Calculations on a fluorine interstitial defect (F_i) in baddeleyite (ZrO2) (charge -1, atom: Zr with 7 O at 2.07 to 2.36 Å and 1 F at 2.44 Å, 2.4 Å from the defect) with r2SCAN yield a net Bader charge on Zr in the ground state of 2.67 e and a change in Zr Bader charge relative to the perfect crystal of 0.01 e.